Computed values

[HSE06 on r²SCAN geometries] amorphous InGaZnO_x (In/Ga/Zn molar ratio 2/1/1), Zn atom (bonded to 4 O; to 5 O without the defect; 1.88 Å from the defect) at an O vacancy (charge +2; the missing O was bonded to 2 Ga and 1 Zn; nearest metals Ga at 1.8 Å, Zn at 1.9 Å, Ga at 2.7 Å, Ga at 2.7 Å and Ga at 3.4 Å) (remark: such values missed their lab check; a learned potential made the glass; the sign means little, as η is near 1): nuclear quadrupole coupling constant C_Q of ⁶⁷Zn = 43.2 MHz
[TASK on r²SCAN geometries] thallium-doped β-Ga2O3 (C2/m) at a doping level of 6.3×10²⁰ cm⁻³ (1.67% of the gallium sites), periodic array of neutral dopants, site beside 6 O, at the undoped r2SCAN lattice, site symmetry m, no spin-orbit coupling (remark: not checked against measurements; another form is close in energy, and other methods may prefer it): number of free carriers per dopant atom in the host bands = 0.00
[r²SCAN+rVV10] Pt2 adsorbed on single-layer 1T-PtSe2, lowest flat-lying form: min. d(Pt–Pt), intracluster = 2.64 Å, shortest distance to a surface Se atom = 2.34 Å, net Bader charge of the cluster = -0.23 e, Hirshfeld-partitioned net spin moment on the supported cluster = 0.0 μ_B, cluster–substrate binding energy excluding the relaxation of the detached cluster (positive = bound) = 4.09 eV
[r²SCAN ΔSCF on r²SCAN+rVV10 geometries] OH-terminated α-cristobalite SiO2(101) bearing 4.9 single Si–OH groups per square nanometer, C atom (in a molecule with no bond to the surface; bonded to 3 H and Si; one of 3 alike) of intact adsorbed SiMe3(NH2), coverage 0.61 per nm² (remark: its lab check passed, but had no case like this): C 1s binding energy (referenced to the vacuum level of the adsorbate-free surface, calibrated to one measured line) = 289.74 eV
[binary-encounter-Bethe (BEB) theory on G0W0 levels//ωB97X-D3(BJ)] gaseous InMe2(NC4H8), name: dimethyl(pyrrolidino)indium (remark: not checked against measurements): total cross section for ionization by electron impact at 8 eV = 0.0635 Å², total cross section for ionization by electron impact at 10 eV = 0.558 Å², total cross section for ionization by electron impact at 12 eV = 1.55 Å², total cross section for ionization by electron impact at 15 eV = 4.33 Å², total cross section for ionization by electron impact at 20 eV = 9.83 Å², total cross section for ionization by electron impact at 30 eV = 17.7 Å²
[r2SCAN meta-GGA] amorphous InGaZnO_x (In/Ga/Zn molar ratio 1/1/4), O atom (bonded to 2 Ga and 1 Zn; 1.82 Å from the defect) at interstitial H (charge -1; as a hydroxyl; nearest metals Ga at 2.4 Å, Ga at 2.6 Å, Ga at 2.6 Å, Zn at 2.7 Å and Zn at 2.8 Å) (remark: not checked against measurements; a learned potential made the glass; it may ionize in a larger cell; metals trap two of the electrons, and in HSE06 such forms are almost never as stable as charge +1; includes a lasting rearrangement of the glass; without the cell's charged background, about 0.2 eV higher per unit of positive charge; with the core hole its sign may differ): initial-state O 1s core-level binding energy shift relative to the O average in the defect-free film = 0.74 eV, initial-state contribution to the O 1s binding energy shift, referenced to the same atom with no defect present = 0.33 eV
[HSE06 hybrid DFT] wurtzite GaN, complex formed by Ga-site Li and a Be interstitial defect, charge +1, spin 1/2, about Cs symmetry: total spin population on the Be atoms = 0.00 electrons, total spin population on the Ga atoms = -0.02 electrons, total spin population on the Li atoms = 0.04 electrons, total spin population on the N atoms = 0.98 electrons
[r²SCAN+rVV10] a shorted capacitor of polar (Pca21) Hf0.5Zr0.5O2 (111) between Rh(111) electrodes, 6 cation planes thick, ordered alloy, fcc Rh strained to fit the film, abrupt single-domain model, polarization counted from cubic fluorite, with 1 O removed for each outermost cation at its top interface, polarized away from the top interface, planes counted from the interface that the polarization points away from (remark: not checked against measurements): DOS at the Fermi level in cation layer 1 = 0.17 per eV per cation, DOS at the Fermi level in cation layer 2 = 0.0064 per eV per cation, DOS at the Fermi level in cation layer 3 = 0.00032 per eV per cation, DOS at the Fermi level in cation layer 4 = 0.00027 per eV per cation, DOS at the Fermi level in cation layer 5 = 0.0047 per eV per cation, DOS at the Fermi level in cation layer 6 = 0.086 per eV per cation
[r2SCAN meta-GGA] In at the coincidence interface of Mo(110) with Ru(0001), substituting on the most open Mo site, one solute atom per 1.05 nm², matched at 15:16 surface cells, rotated by 24.7°, Ru strained by 3% and 0.9% (remark: not checked against measurements; an idealized interface, with no sites tried inside the Ru): solute binding energy relative to a substitutional site in bulk Mo, negative if bound = -0.40 eV
[RPBE//rev-vdW-DF2] dissociation of adsorbed CH3N(CH3)CH2CH(O)N(CH3)CH3 into adsorbed CH3N(CH3)CH(O)CHN(CH3)CH3 and H on Co(0001): activation energy (E_a) relative to the adsorbed reactant state = 1.59 eV
[HSE06 on r²SCAN geometries] amorphous In-Ga-Zn oxide (In:Ga:Zn = 2:3:1), O atom (bonded to 2 Ga; to 1 In and 2 Ga without the defect; 1.41 Å from the defect) at interstitial H (charge -1; as a hydroxyl; nearest metals Ga at 2.4 Å, Ga at 2.5 Å, In at 2.6 Å, Ga at 2.8 Å and In at 3.2 Å) (remark: such values missed their lab check; a learned potential made the glass; the structure isn't a minimum in HSE06; metals trap two of the electrons, and in HSE06 such forms are almost never as stable as charge +1): ¹⁷O C_Q = -4.30 MHz
[HISS] monoclinic ZrO2 (P21/c), Au on Zr's site, net spin 1 μB at charge -2 and 0 μB at charge -3, in a metastable form at charge -2 (remark: it has rearranged away from the named sites; other motions may carry the capture; one vibration describes it poorly; such barriers missed their lab check, and real ones can be far lower): Marcus electron-capture barrier, q = -2 = 0.05 eV
[r²SCAN+rVV10//rev-vdW-DF2] dissociation step *SiHCH2CHCH2 → *CH2CHCH2 + *SiH on the (110) facet of CoSi2 terminated by both Co and Si (remark: the same calculation in rev-vdW-DF2 missed its lab check; the surface itself rearranges): activation energy (E_a) relative to the adsorbed reactant state = 1.14 eV
[DD-RSH-CAM] sinoite (Si2ON2), Si-site Ca (remark: a charge may not be stable; the host's gap may be too wide): (2+/+) defect level above the top of the valence band = 1.91 eV, (2+/+) defect level below the bottom of the conduction band = 6.22 eV
[r²SCAN+rVV10//rev-vdW-DF2] solid Cr(tmeda)(BH4)2, molecular crystal, space group C2/c, 2 formula units per primitive cell (remark: the same calculation in rev-vdW-DF2 missed its lab check on differences between like compounds): sublimation energy excluding zero-point and thermal contributions = 159.8 kJ/mol, enthalpy change on sublimation at 298 K = 153.2 kJ/mol
[PBEsol on r²SCAN+rVV10 geometries] freestanding (001)-oriented monoclinic Hf0.5Zr0.5O2 (P21/c) thin film with a thickness of 6 cation layers, Hf and Zr in alternate planes, 2×1 cell, bare, doped with 1 La for Hf and 1 F for O per 53 Å² cell, dopants in the middle layers (remark: not checked against measurements): La substitution energy, hexagonal La2O3 and HF consumed and monoclinic HfO2 and H2O produced = -0.444 eV per La
[BEEF-vdW on rescaled rev-vdW-DF2 geometries] atomic P on the Si-terminated C49-TiSi2(021) surface, axes a < c < b, 1.2 P atoms/nm², most stable site (remark: the same calculation in rev-vdW-DF2 missed its lab check on pure metals; the real surface would probably be partly covered by its own adatoms): phosphorus adsorption energy ΔE_ads referenced to PH3(g) − 3/2 H2(g) (negative values are exothermic) = -1.19 eV
[DFT-LDA] perovskite SrHfO3 supercell of 8 formula units with 2 Sr replaced by Nd and another 1 Sr removed, lowest arrangement found, stress-free, space group Pm, pseudocubic axes a ≤ b ≤ c (remark: the same calculation in PBEsol on the r2SCAN+rVV10 structure missed its lab check): ε_∞,aa = 4.46, high-frequency dielectric constant along b = 4.47, ε_∞ along c = 4.55
[r²SCAN molecular dynamics] p(2×2) asymmetric-dimer model of clean Si(100), one impact of a neutral 25 eV Cl atom, incident along the normal, aimed at a point 0.1 Å from the highest Si atom, on a line that passes 0.10 Å from Si at the top and 1.82 Å from Si 1.4 Å below the top, slab at 0 K (remark: the slab is thin for this impact; one trajectory, not a mean): Cl projectile depth at deepest penetration (from the topmost host atom, positive downward) = 0.72 Å
[r2SCAN meta-GGA] tantalum carbide (TaC) (Fm-3m), He bound to the C vacancy, He next to 3 Ta and 3 C (remark: rough, from a coarse k-mesh): Ω_rel = 3.3 Å^3
[r2SCAN meta-GGA] rearranged form of bare β-Si3N4(0001), one impact of a neutral 25 eV N atom, incident along the normal, aimed at a point 0.1 Å from the highest Si atom, on a line that passes 0.10 Å from Si 0.6 Å below the top and 1.66 Å from N at the top, slab at 0 K, at the moment of the greatest force on the projectile (remark: not checked against measurements; one trajectory, not a mean): potential energy relative to the slab at rest and the projectile at infinity = 17.36 eV
[r²SCAN+rVV10] fluorinated wurtzite ZnO(10-10), with 11.9 F per nm², surface Zn atom (bonded to 3 F and O, and to O of the adsorbate; 1.3 Å below the adsorbate-free surface's top heavy atom) beside intact adsorbed acetic acid, coverage 0.75 per nm² (remark: the surface is metastable, as it has a lower form): shortest Zn-F bond distance = 1.96 Å, d_max(Zn–F) = 2.16 Å, length of the Zn–O bond = 2.06 Å, d(Zn–O_ads) = 2.12 Å
[HSE06 hybrid DFT] 4H-SiC (P63mc), complex formed by C-site P and a H interstitial defect, on the quasi-cubic site of C, net spin 0 μB at charge +2 and 1 μB at charge +1, in a metastable form at charge +1 (remark: one charge is never the lowest (negative U); it has rearranged away from the named sites; the pair isn't bound at some charges; such energies were too low in their lab check): vertical absorption energy for exciting an electron from the defect at charge +1 to the conduction band = 0.89 eV, E_em for hole capture at q = +1 (vertical, if radiative) = 2.25 eV
[r²SCAN on HSE06 geometries] ordered Hf0.5Zr0.5O2 (Pc), complex formed by Zr-site La and Hf-site Sc, polar orthorhombic phase, Hf and Zr in alternate (001) planes, charge -1, spin 1/2, about C1 symmetry, nucleus: La with 8 O at 2.30 to 2.93 Å, part of the defect, 2.31 Å from the atom with the most spin (remark: this charge is never the stable one): site spin magnetisation (Voronoi-cell integration) = 0.034 electrons
[r²SCAN ΔSCF on r²SCAN+rVV10 geometries] clean TiN(100), surface Ti atom (bonded to H and 5 N; 0.1 Å above the adsorbate-free surface's top heavy atom) beside the adsorbed product of the step H2S → SH* + H* (H2S dissociates at a bond to H), coverage 0.86 per nm² (remark: its lab check passed, but had no case like this; the product may have lower forms): ΔE_B(Ti 2p3/2) relative to the substrate line = 0.29 eV, initial-state contribution to the substrate-referenced titanium 2p3/2 binding-energy shift = 0.19 eV, screening component of the substrate-referenced titanium 2p3/2 binding-energy shift = 0.10 eV
[LAK on r²SCAN geometries] a-InGaO (In:Ga = 1:1), Ga atom (bonded to 4 O; 3.55 Å from the defect) at an O vacancy holding one H (charge +1; as H on metal; the missing O was bonded to 1 In and 2 Ga; nearest metals Ga at 1.9 Å, Ga at 1.9 Å, In at 2.4 Å, In at 3.4 Å and Ga at 3.5 Å) (remark: such values missed their lab check; a learned potential made the glass): ⁷¹Ga NMR quadrupolar coupling parameter C_Q = -25.6 MHz
[ωB97M-V/C-PCM//B3LYP-D4] the aqueous cleavage of the Si-As bond of SiH2(OH)-AsH2 (a cluster model of arsenic-doped silicon) by water (helped by H3PO4), 3 further explicit waters, etchant at 1 mol/L, direct path with no adduct (remark: this method missed its lab check): overall free-energy barrier ΔG‡ (25 °C, largest climb from the reactants or any earlier minimum) = 96.9 kJ/mol, log10(k_Eyring/s⁻¹) per bond at 25 °C with 1 mol/L etchant = -4.2
[r2SCAN meta-GGA] oxygen vacancy near the interface of silicon (001) with HfSiO4, 4.4 Å into the amorphous HfSiO4 from interface 2, the lower (001) face of Si against HfSiO4, at a site bonded to 1 Hf + 2 Si, Fermi level at the VBM of Si, against O2 molecules (remark: one site in one model; includes a wider rearrangement of the stack; not converged with the cell's size; not checked against measurements): defect formation energy in charge state 0 = 5.26 eV
[HSE06 (relaxed in HSE06)] interstitial H2 in a-InGaZnO4, mean over sites beside voids (remark: a learned potential made the glass; not checked against measurements): lowest barrier for an elementary H2 migration step at charge 0 = 0.80 eV
[CCSD(T)//ωB97X-D3(BJ)] gas-phase dissociative ionization e⁻ + P(NMe2) → P + NMe2⁺ (rearranged) + 2 e⁻ (remark: not checked against measurements; spin-contaminated): thermodynamic energy threshold E_thr at 0 K = 8.50 eV
[HSE06 hybrid DFT] an O vacancy near the interface of SiO2 on relaxed Si0.25Ge0.75(001), 4.0 Å into the amorphous SiO2 from interface 1, at a site bonded to 2 Si (remark: one site in one model; one charge is only metastable; this method missed its lab check; includes rebonding): ΔQ (+1/0) = 12.9 amu^½ Å
[ωB97X-D3(BJ)] reactant complex of the gas-phase reaction Mo(cyclo[CH2CHCHCHCHCHCH])(CO)2 + Si(CH3)(OSiH3)3 → Mo(cyclo[CH2CHCHCHCHCHCH])(Si(OSiH3)3)(CH3)(CO)2, singlet; second reactant: a molecular model of a methyl; surface modeled: a low-k organosilicate: scissile Si–C bond distance = 1.84 Å, Mayer bond order for the silicon–carbon bond that undergoes cleavage in the reaction = 1.22, distance between the Mo and Si atoms that become bonded in the reaction = 4.39 Å, Mayer bond order for the molybdenum–silicon bond established in the course of the reaction = 0.00, distance between the Mo and C atoms that become bonded in the reaction = 4.74 Å, Mayer bond order for the molybdenum–carbon bond established in the course of the reaction = 0.00